Calculated properties

1. interstitial O at the Σ75 (3 4̄ 0)/(2 1̄1 10) 52.2° asymmetric grain boundary in CsCl-type NiAl, ML-potential energy ranking 1 of 141 (1 = lowest energy), solute loading 0.81 atoms per nm²: r²SCAN (remark: not checked against measurements; may depend on the cell's size) segregation energy (segregated site minus most favorable site in bulk NiAl) -2.16 eV